TiSi₂(111) (Fddd) on top of δ-NbN(100) by r²SCAN+rVV10 => work of separation W_sep 1.66 J/m², closest atomic contact across the interface 1.85 Å, Φ(TiSi₂) − Φ(NbN) 1.44 eV
P21/m ZrTe3(001) on P21/c Pd7Se2(001) by r²SCAN+rVV10 => work of separation W_sep 1.17 J/m², closest atomic contact across the interface 2.62 Å, Φ(ZrTe₃) − Φ(Pd₇Se₂) 0.02 eV
Cr₅B₃(001) on top of SrBi₂Ta₂O₉(100) by r²SCAN+rVV10 (remark: this method failed a lab check: work of separation) => work of separation W_sep 3.61 J/m²
Hf₃Ge₂(110) on top of RuAl(110) by r²SCAN+rVV10 => work of separation W_sep 4.22 J/m², closest atomic contact across the interface 2.36 Å, Φ(Hf₃Ge₂) − Φ(RuAl) -0.42 eV
LaCd(110) on top of K₃Sb(101̄0) by r²SCAN+rVV10 (remark: this method failed a lab check: work of separation) => work of separation W_sep 0.64 J/m²
ThN(100) on top of Ho(101̄0) by r²SCAN+rVV10 => work of separation W_sep 1.95 J/m², closest atomic contact across the interface 2.42 Å, Φ(ThN) − Φ(Ho) -1.02 eV
RuO₂(110) (rutile type) covered by TiAl(101) by r²SCAN+rVV10 (remark: this method failed its lab check) => work of separation W_sep 4.38 J/m², adhesion energy Wad (capped at twice the metal's surface energy) 4.09 J/m², wetting angle 0 deg
I41/a BaWO4(001) on Pnma CaZrO3(010) by r²SCAN+rVV10 => work of separation W_sep 1.44 J/m², closest atomic contact across the interface 2.28 Å, potential step due to the interface dipole -0.16 eV
ZnGeN₂(010) on top of Y₃TaO₇(010) by r²SCAN+rVV10 => work of separation W_sep 1.42 J/m², closest atomic contact across the interface 1.77 Å, potential step due to the interface dipole 0.50 eV
OsAs₂(010) on top of cubic CdS(110) by r²SCAN+rVV10 => work of separation W_sep 0.62 J/m², closest atomic contact across the interface 2.23 Å, potential step due to the interface dipole -0.11 eV
Ti₂AlC(0001) on top of Ba₄Sb₂O(001) by r²SCAN+rVV10 (remark: this method failed a lab check: work of separation) => work of separation W_sep 1.40 J/m²
Pnma Ca2Si(100) on Fm-3m MgO(100) by r²SCAN+rVV10 => work of separation W_sep 0.51 J/m², closest atomic contact across the interface 2.37 Å, potential step due to the interface dipole 0.53 eV